Computed values

Crystal & System & Functional & Remark & Gibbs energy of reaction at 100 °C and 1 bar [kJ/mol] & Gibbs energy of reaction at 200 °C and 1 bar [kJ/mol] & Gibbs energy of reaction at 300 °C and 1 bar [kJ/mol] & Gibbs energy of reaction at 400 °C and 1 bar [kJ/mol] \\
\hline
gas-phase reaction Si(CH3)3(N(CH3)2) + SiH3NHSiH3 → Si(CH3)3(N(SiH3)2) + HN(CH3)2 & second reactant: a molecular model of an imide bridge; surface modeled: silicon nitride & ωB97M-V//ωB97X-D3(BJ) & not checked against measurements & -13.7 & -12.8 & -11.9 & -11.1 \\